{"formula": "CaFeB", "sg": "P4/nmm", "xc": "HSE", "N(E) within ~0.4 eV of EF [states/eV per atom]": 0.358, "spin polarization near the Fermi level [%]": -20.15, "maximum local spin moment [Bohr magnetons]": 1.429}
{"formula": "Al3PAs2", "sg": "P63mc", "case": "Si substituting for As (site 1 of 2), 1 in 16", "xc": "r2SCAN+D3(BJ)-ATM", "remark": "doubtful", "substitutional energy [eV]": 2.43}
{"formula": "Ba2SH2", "sg": "P-3m1", "xc": "r²SCAN", "unit-cell edge length a [Å]": 4.511, "c-axis lattice parameter [Å]": 7.343, "volumetric mass density [g/cm^3]": 3.962, "avg. NN distance rNN [Å]": 2.811, "average bond length from Ba to its 4 closest atoms [Å]": 2.755}
{"formula": "UNi4Al", "sg": "F-43m", "case": "Tl substitutional on Al (Tl_Al), 1 out of 4", "xc": "r²SCAN", "unit-cell edge length a [Å]": 6.863, "mean distance between the dopant and its 16 nearest neighbours [Å]": 2.928, "volume change per atom [%]": 2.087}
{"formula": "BaAl2Ti2O8", "sg": "P-3", "xc": "r2SCAN+D3(BJ)", "computed Eg [eV]": 5.30}
{"formula": "Cs2InCrCl6", "sg": "Fm-3m", "xc": "DFT-LDA", "remark": "not the ground state", "maximum local spin moment [Bohr magnetons]": 3.155}
{"formula": "GaAl5P6", "sg": "P-4m2", "case": "neutral Ga-on-Al antisite defect (Ga_Al) (site 3 of 3), 48-atom cell, chemical potentials of the pure elements", "xc": "HSE", "remark": "doubtful: it includes the strain energy of another functional's geometry", "E_f [eV]": 0.45}
{"formula": "Sr2ScO3F", "sg": "P4/nmm", "xc": "r²SCAN", "orientationally averaged effective hole mass (harmonic average) [mₑ]": 1.707}
{"formula": "Pb2Si5Ge3O18", "sg": "Pm", "xc": "MACE-MPA-0 (machine-learned potential)", "mean atomic volume [Å3/atom]": 13.0}
{"formula": "(111) Ir2Si surface", "sg": "Fm-3m", "case": "12.9 Å thick layer", "xc": "r2SCAN+SOC", "computed Eg [eV]": 0.00}
{"formula": "ErSeO3Cl", "sg": "Pnma", "case": "(010) surface, 6.9 Å film", "xc": "HSEsol", "remark": "doubtful", "computed Eg [eV]": 5.22}
{"formula": "TiV3N2", "sg": "Imma", "xc": "PET-OMAD-S (machine-learned potential)", "maximum phonon frequency at Γ (simulation cell) [cm^-1]": 722.9}